compound	space group	case	method	result
TaNb$_2$	-	slab cut parallel to the (001) plane, ca. 10 Å thick, outermost niobium exchanged for nickel	LDA	density of states within about 0.2 eV of the Fermi level 1.140 states/eV per atom
Nb$_2$Sn$_2$TeS$_5$Se$_2$	No. 8	-	r2SCAN+rVV10	density of states within about 0.4 eV of the Fermi level 0.334 states/eV per atom; energy of mixing from NbSnS3Se and NbSnTe3Se in the Pm structure 11.58 meV/atom